Calculated properties

Q: What does r²SCAN give for the (0001) surface of La2Ir3Pt in R-3m (another cut)?
A: The γ_surf is 1.6 J/m².

Task: estimate the r²SCAN result for the (110) surface plane of cubic SrLuPd2 in #225.
Answer: γ_surf 0.7 J/m²

Task: estimate the r²SCAN result for the (010) surface of Ra3CoScO6 in Cmcm (no spin).
Answer: γ_surf 0.3 J/m²

Q: What does GGA-PBE give for the (11-21) surface plane of hexagonal LuMgIn in #189?
A: The γ_surf is 1.0 J/m².

Task: estimate the GGA-PBE result for the (101) surface plane of orthorhombic BaRhPb in #62.
Answer: γ_surf 0.4 J/m²

Task: estimate the r²SCAN result for the (110) surface plane of cubic Mg4Cu3Sb4 in #215.
Answer: γ_surf 0.8 J/m²

Q: What does GGA-PBE give for the (100) surface plane of tetragonal Ti2Ta in #139?
A: The γ_surf is 1.8 J/m².

Q: What does r²SCAN give for the (0001) surface of MgPt2Si in P63/mmc?
A: The γ_surf is 1.4 J/m².